Compound & Space group & Functional & Mean density of states in a window of roughly ±0.4 eV centred on E$_F$ [states/eV per atom] \\
\hline
ZrWMo4N6 & P3m1 & rev-vdW-DF2 & 0.415 \\